[r²SCAN] Na7As (P4/mmm): mass density = 1.65 g/cm3, energy relative to competing phases = 106 meV atom⁻¹, atomization energy per atom = 1.47 eV/atom, N(EF) = 0.26 per eV per atom
[r2SCAN+U] GaMoO3 (R3m): mass density = 6.34 g/cm3
[r²SCAN] AgTe3 (R-3m): mass density = 7.22 g/cm3, energy relative to competing phases = 96 meV atom⁻¹, atomization energy per atom = 2.36 eV/atom, N(EF) = 0.61 per eV per atom
[r²SCAN] H4Hg2Sr3 (I4/mmm): mass density = 6.02 g/cm3, energy relative to competing phases = 47 meV atom⁻¹, atomization energy per atom = 2.32 eV/atom, N(EF) = 0.26 per eV per atom
[r2SCAN+rVV10] Nb5Zr (P-3m1): mass density = 8.25 g/cm3, energy relative to competing phases = 59 meV atom⁻¹, atomization energy per atom = 6.54 eV/atom, N(EF) = 1.43 per eV per atom
[r2SCAN+rVV10] NbS3Tl (Pnma): mass density = 5.71 g/cm3, energy relative to competing phases = 1 meV atom⁻¹, atomization energy per atom = 4.59 eV/atom
[r²SCAN] B2C2Mg (Pnnm): mass density = 2.53 g/cm3, energy relative to competing phases = -113 meV atom⁻¹, atomization energy per atom = 6.09 eV/atom
[r²SCAN] Ca2PtO4 (Pbam): mass density = 6.42 g/cm3, energy relative to competing phases = -7 meV atom⁻¹, atomization energy per atom = 5.24 eV/atom